Ta2RuNiSn2 in I-42d
functional: HSE06
bulk modulus: 177 GPa

LiCdBO3 (lithium cadmium borate) in P-1, (001) facet, thickness t = 16.5 Å
functional: BEEF-vdW
remark: doubtful: it includes the strain energy of another functional's geometry
surface energy: 0.35 J/m²

3R-copper indium oxide, Au_In, on 1 of 7 sublattice sites
functional: Hartree-Fock
net spin moment of the cell: 2 μB
largest spin moment on one atom: 1.142 μB

Mg3PdIn, (001) film, with a thickness of about 9 Å, orientation given in the ordered crystal's own axes
functional: r2SCAN
work function: 4.06 eV

RhCu2In in I-4m2, (100) surface, 5.8 Å film
functional: HSE06
remark: doubtful
work function: 4.42 eV

NiAgCu2(100) surface in I4/mmm, thickness t = 7.5 Å
functional: TM
remark: doubtful: it includes the strain energy of another functional's geometry
surface energy: 1.95 J/m²

TiTa2Ru4Al(110) surface in P4/mmm, thickness t = 4.4 Å
functional: HSEsol
remark: doubtful: it includes the strain energy of another functional's geometry
surface energy: 2.77 J/m²

Cd3ZnSTe3(11-20) surface in R3m, thickness t = 6.6 Å
functional: HSE06
electron affinity: 3.54 eV

VSn2(0001) surface in P6222, thickness t = 7.3 Å
functional: HSE06
density of states within about 0.2 eV of the Fermi level: 0.392 states/eV per atom
spin polarisation near the Fermi level: -38.20 %
largest spin moment on one atom: 2.739 μB

Co3NiAl3 in R3m
functional: r2SCAN
density of states within about 0.2 eV of the Fermi level: 0.901 states/eV per atom
spin polarisation near the Fermi level: -63.47 %
largest spin moment on one atom: 1.754 μB

Nb2Co2GaSb in I-42d, Hf_Nb, on 1 of 8 sublattice sites
functional: AM05
theoretical widest gap near the Fermi level: 0.783 eV
theoretical gap between filled and empty levels: 0.000 eV

W3Mo2S10, neutral Vac_S (site 4 of 5) in a sheet, 30-atom supercell, referenced to the pure elements
functional: r2SCAN+rVV10
defect formation energy: 3.32 eV